DFT results

Within rev-vdW-DF2, orthorhombic Al3B3N5As in No. 38 is found to have an electron effective mass of 0.40 m0.

Cs2AgYF6 in P4/mmm (P4/mmm order with 67% unlike pairs) was studied in GLLB-SC, where its computed Eg equals 5.0 eV.

hexagonal ReWS4 in No. 187 was studied in PBE+D3(BJ), where its density ρ equals 8.038 g/cm^3, its mean distance to the closest neighbouring atom equals 2.402 Å, its lattice parameter along the a axis equals 3.148 Å, its c-axis length equals 12.00 Å and its mean distance d_avg of the 6 nearest atoms from the Re site equals 2.397 Å.

Within DFT (PBE), monoclinic Ta3NbO10 in No. 6 (remark: doubtful) is found to have a directional harmonic mean hole mass ⟨1/mh*⟩⁻¹ of 2.211 m0.

Within DFT (PBEsol), WMoN2 in Cc (-3% biaxial strain in the (001) plane) is found to have an average volume per atom of 10 Å^3/atom.

Within r2SCAN meta-GGA, monoclinic ZrHf2SiO8 in No. 6 is found to have an average volume per atom of 11 Å^3/atom.

Within DFT (PBE), monoclinic In2Ga2NAs3 in No. 6 ((100)-plane biaxial strain: +1%, cell clamped out of plane) is found to have a strain energy of 2.036 meV atom⁻¹ and an average in-plane normal stress (+ tensile, − compressive) of 1.398 GPa.

Within DFT (PBE), tetragonal Zn3Se2 in No. 99 (remark: doubtful: it relaxed to a cell whose proportions differ from the given one's by over 8%) is found to have an electron effective mass of 0.36 m0.

Within RPBE, Pb2HfTiO6 in Pmm2 (+0.75% uniaxial strain along [010]) is found to have a computed smallest direct gap of 2.426 eV.

tetragonal CdZnSe2 in No. 115 was studied in PET-OMAD-S (machine-learned potential), where its average volume per atom equals 25 Å^3/atom.

Within DFT (PBEsol), monoclinic yttrium orthotantalate in No. 4 (+1.12% [001]/[010] shear strain) is found to have a computed Eg of 3.1 eV. Measurements on unstrained YTaO4 (phase not stated) find an optical gap of 5.0 eV (luminescence excitation spectrum).

Within DFT (PBEsol), trigonal HfMoCN in No. 156 (under biaxial strain of -3.6% in the (0001) plane) is found to have a near-Fermi-level density of states (DOS, window half-width ≈ 0.2 eV) of 0.566 states/eV per atom, a Fermi-surface average of vF of 3.574 10⁵ m/s, a strain energy of 37.77 meV atom⁻¹ and an average in-plane normal stress (+ tensile, − compressive) of -16.53 GPa.

Within DFT (PBEsol), trigonal InScMn2O6 in No. 164 (under biaxial strain of -3.6% in the (0001) plane) is found to have a lattice parameter along the a axis of 3.230 Å, a c-axis length of 11.90 Å, a density ρ of 5.646 g/cm^3, a mean distance to the closest neighbouring atom of 1.945 Å, a min. O–1NN distance of 1.865 Å and a longest O bond length in the first coordination shell of 1.939 Å.

CuMg in Pm-3m (+2.25% shear strain between [001] and [110]) was studied in r2SCAN meta-GGA, where its wavenumber of the lowest-lying optical phonon at the Brillouin zone centre (negative if imaginary) equals 229.7 1/cm.

Within r2SCAN+rVV10, tetragonal CdGeO2 in No. 99 (at p = 1 GPa) is found to have a directional harmonic mean hole mass ⟨1/mh*⟩⁻¹ of 0.911 m0.

hexagonal Lu3NiGa5 in No. 189 (+1% [0001] uniaxial strain) was studied in DFT (PBE), where its avg. transverse strain εT equals -0.229 %.

hexagonal SiSn in No. 186 was studied in HSE06@PBE, where its computed smallest direct gap equals 0.689 eV.

Within DFT-LDA, trigonal Ta3Nb3C4 in No. 156 is found to have a formation energy from the elements of -0.4 eV per atom.

Within DFT (PBE), hexagonal VNbC2 in No. 187 ((0001)-plane biaxial strain: -4.5%, cell clamped out of plane) is found to have a near-Fermi-level density of states (DOS, window half-width ≈ 0.2 eV) of 0.767 states/eV per atom, a Fermi-surface average of vF of 3.101 10⁵ m/s, a spin polarization near EF of -2.32 %, a maximum atom-resolved spin moment of 0.366 μB, a strain energy of 95.04 meV atom⁻¹ and an average in-plane normal stress (+ tensile, − compressive) of -34.07 GPa.

trigonal K4SbTaO6 in No. 143 was studied in DFT (PBE), where its c33 equals 107.4 GPa, its c44 equals 3.53 GPa and its Voigt-Reuss-Hill Poisson ratio ν_VRH equals 0.348.

tetragonal Ba2MgCl4I2 in No. 139 (at p = 0.5 GPa) was studied in DFT (PBEsol), where its electron effective mass equals 0.62 m0.

Within MACE-MPA-0 (machine-learned potential), orthorhombic CuCrTiS4 in No. 74 is found to have an average volume per atom of 18 Å^3/atom.

Within DFT (PBE), tetragonal ScSi2TaO8 in No. 119 (+1% [001] uniaxial strain) is found to have an avg. transverse strain εT of -0.325 %.

monoclinic Mn2OS in No. 11 (under biaxial strain of -1.6% in the (100) plane) was studied in DFT (PBE) (remark: doubtful: the gap is so narrow that the bands may be crossed or inverted), where its computed smallest direct gap equals 0.233 eV.